Calculated properties

When the aqueous cleavage of the Ga-O bond of Ga(OH)2(H2O)-OIn(OH)2(H2O) (a cluster model of an oxide of In, Ga, Zn or Sn, such as IGZO or ITO) by HF2⁻ (plus 3 explicit H2O, etchant conc. 1 M, route beginning with attachment of the incoming group to the metal) is calculated with ωB97M-V/SMD//B3LYP-D4 (remark: this method missed its lab check; includes the metal's uptake of water; the metal may hold too few waters; forms with a further bridge, which can be much lower, were left out), the relative Gibbs energy of intermediate 1 (bond intact, new group other than H2O on the metal center, 25 °C, separated reactants = 0) is -60.3 kJ mol⁻¹, the G(TS2) − ΣG(isolated reactants) for the Ga–F bond-forming step at 25 °C is -47.9 kJ mol⁻¹, the G_rel of intermediate 2 after coordination of a new non-water ligand to the metal and before bond cleavage (25 °C, reference: separated reactants) is -72.5 kJ mol⁻¹ and the relative free energy of the product complex (PC) at 25 °C, with the sum of the isolated reactants set to zero is -49.1 kJ mol⁻¹.
When H2SO4-mediated Ga–As bond scission in the GaAs model cluster Ga(OH)2(H2O)-AsH2 in water (explicit solvation by 3 extra waters, 1 molar etchant in preassociated form, bond from metal to entering group formed first) is calculated with r2SCAN-D4/SMD//B3LYP-D4 (remark: this method missed its lab check; includes the metal's uptake of water; the metal may hold too few waters), the G(INT1) − G(separated reactants), intact bond, metal with no new group other than water, 25 °C is -21.3 kJ mol⁻¹.